tetragonal Ni<sub>3</sub>CuO<sub>4</sub> (space group I4/mcm)
functional: r2SCAN+U
shear modulus: 91 GPa
Young's modulus: 237 GPa

monoclinic ErLi<sub>2</sub>NaO<sub>3</sub> (space group P2<sub>1</sub>/c)
functional: DFT (r2SCAN)
shear modulus: 74 GPa
Young's modulus: 180 GPa

tetragonal In<sub>2</sub>AgLiTe<sub>4</sub> (space group I-42m)
functional: DFT (r2SCAN)
shear modulus: 13 GPa
Young's modulus: 35 GPa

Hf3ON3 (space group I-43m)
functional: DFT (r2SCAN)
shear modulus: 110 GPa
Young's modulus: 267 GPa

Zr2TiGeO8 (space group I-42m)
functional: DFT (r2SCAN)
shear modulus: 85 GPa
Young's modulus: 228 GPa

hexagonal FeBaO<sub>3</sub> (space group P6<sub>3</sub>/mmc)
functional: DFT (r2SCAN)
shear modulus: 71 GPa
Young's modulus: 179 GPa

trigonal Hg<sub>2</sub>ScLaLi<sub>2</sub>Sb<sub>4</sub> (space group P-3m1)
functional: DFT (r2SCAN)
shear modulus: 27 GPa
Young's modulus: 69 GPa

rock-salt germanium(II) sulfide (space group Fm-3m)
functional: r2SCAN+D4
shear modulus: 55 GPa
Young's modulus: 130 GPa

rhombohedral GaCo (space group R-3)
functional: DFT (r2SCAN)
shear modulus: 84 GPa
Young's modulus: 217 GPa

monoclinic Ni<sub>4</sub>Co<sub>3</sub>LiSi<sub>14</sub> (space group C2/m)
functional: DFT (r2SCAN)
shear modulus: 90 GPa
Young's modulus: 231 GPa

CdNiO3 (space group R-3)
functional: r2SCAN+U
shear modulus: 57 GPa
Young's modulus: 153 GPa

trigonal Th<sub>2</sub>SiH<sub>2</sub>S (space group P-3m1)
functional: DFT (r2SCAN)
shear modulus: 66 GPa
Young's modulus: 163 GPa

monoclinic Bi<sub>4</sub>In<sub>4</sub>YLa<sub>3</sub>Sb<sub>4</sub> (space group Pm)
functional: r2SCAN+rVV10
shear modulus: 33 GPa
Young's modulus: 82 GPa

orthorhombic In<sub>2</sub>ZnAs<sub>2</sub>I<sub>2</sub> (space group Pmn2<sub>1</sub>)
functional: r2SCAN+rVV10
shear modulus: 14 GPa
Young's modulus: 35 GPa

orthorhombic Ti<sub>5</sub>Si<sub>2</sub>P<sub>2</sub> (space group Cmce)
functional: DFT-PBEsol
shear modulus: 74 GPa
Young's modulus: 193 GPa

SnTa2MoSe3S3 (space group P3m1)
functional: DFT (r2SCAN)
shear modulus: 27 GPa
Young's modulus: 68 GPa

orthorhombic Tc<sub>3</sub>Sc<sub>5</sub>B<sub>4</sub> (space group Pmmm)
functional: DFT (r2SCAN)
shear modulus: 61 GPa
Young's modulus: 161 GPa

orthorhombic GaCu<sub>3</sub>S<sub>4</sub> (space group P222<sub>1</sub>)
functional: DFT (r2SCAN)
shear modulus: 30 GPa
Young's modulus: 80 GPa

rhombohedral thallium indium selenide (TlInSe<sub>2</sub>) (space group R-3m)
functional: DFT (r2SCAN)
shear modulus: 22 GPa
Young's modulus: 56 GPa

SmCuO3 (space group Pnma)
functional: r2SCAN+U
shear modulus: 61 GPa
Young's modulus: 159 GPa

hexagonal manganous sulfide (MnS) (space group P6<sub>3</sub>/mmc)
functional: r2SCAN+U
shear modulus: 39 GPa
Young's modulus: 101 GPa

rhombohedral Sc<sub>2</sub>Y<sub>2</sub>BaLi<sub>2</sub>Te<sub>6</sub> (space group R-3m)
functional: DFT (r2SCAN)
shear modulus: 23 GPa
Young's modulus: 59 GPa

rhombohedral MoSnLi<sub>2</sub>O<sub>6</sub> (space group R3)
functional: r2SCAN+U
shear modulus: 92 GPa
Young's modulus: 224 GPa

monoclinic CsGe<sub>8</sub>H (space group P2<sub>1</sub>/m)
functional: DFT (r2SCAN)
shear modulus: 35 GPa
Young's modulus: 85 GPa

rhombohedral PtCo<sub>3</sub>Si<sub>4</sub> (space group R3)
functional: DFT (r2SCAN)
shear modulus: 87 GPa
Young's modulus: 233 GPa

orthorhombic Al<sub>2</sub>GaTlAs<sub>4</sub> (space group Pmn2<sub>1</sub>)
functional: r2SCAN+rVV10
shear modulus: 38 GPa
Young's modulus: 95 GPa

rhombohedral TiAlN<sub>2</sub> (space group R-3m)
functional: r2SCAN+rVV10
shear modulus: 212 GPa
Young's modulus: 510 GPa
lab value: Ti0.5Al0.5N (alloy): Young's modulus = 450 GPa (film, approximate, sputtered coating, residual stress -1.5 GPa)

triclinic NiFe<sub>3</sub>P<sub>10</sub>S<sub>2</sub> (space group P-1)
functional: DFT-PBEsol
shear modulus: 120 GPa
Young's modulus: 287 GPa

BaZr2N3 (space group P-3m1)
functional: DFT (r2SCAN)
shear modulus: 115 GPa
Young's modulus: 281 GPa

orthorhombic Mn<sub>2</sub>ReB (space group Cmcm)
functional: DFT (r2SCAN)
shear modulus: 136 GPa
Young's modulus: 333 GPa

tetragonal beryllium chromate (BeCrO<sub>4</sub>) (space group I-4)
functional: r2SCAN+U
shear modulus: 16 GPa
Young's modulus: 34 GPa

hexagonal AlNbTiB<sub>6</sub> (space group P-6m2)
functional: DFT (r2SCAN)
shear modulus: 215 GPa
Young's modulus: 504 GPa